When In6N3PAs2 [P3m1] (P3m1 order with 8% unlike pairs) is calculated with DFT-PBEsol, the cell volume per atom is 21 Å³/atom.

When MgHg$_{2}$S$_{3}$ [Cm] (Cm order) is calculated with DFT-HSE06, the cell volume per atom is 25 Å³/atom.

When Au$_{3}$Ag$_{4}$ [Immm] (+0.75% uniaxial strain along [100]) is calculated with DFT-r2SCAN, the cell volume per atom is 17 Å³/atom.

We ran MACE-MPA-0 (machine-learned potential) on LaCoSb2 [P4/nmm] and found that its cell volume per atom is 25 Å³/atom.

When Co4Au5In [P4/mmm] is calculated with MACE-MPA-0 (machine-learned potential), the cell volume per atom is 16 Å³/atom.

We ran DFT-PBEsol on CoCu$_{3}$Ni$_{4}$ [P4/mmm] and found that its cell volume per atom is 11 Å³/atom.

We ran DFT-HSE06 on Ba$_{2}$Ca$_{2}$Sb$_{2}$Se [I4/mmm] and found that its cell volume per atom is 37 Å³/atom.

When Y2AsSb [P3m1] (at 1.5 GPa) is calculated with DFT-r2SCAN, the cell volume per atom is 27 Å³/atom.